First-principles data

SevenNet-l3i5 (machine-learned potential) gives ZrCoZnIn [F-43m] a lowest optical phonon frequency at Γ (imaginary shown as negative) of 102.8 cm-1. WC predicts that monoclinic Ag2ZnSiO4 [#7] (+1% strain applied along the [001] axis) has a calculated electronic band gap of 0.57 eV. PBEsol gives Ba3Hf3Sb2P4 [P-1] a K0 of 67 GPa. r2SCAN+D3(BJ)-ATM gives tetragonal Mg2GeSiSb4 [#82] (remark: doubtful) a low-frequency dielectric constant of 13.3.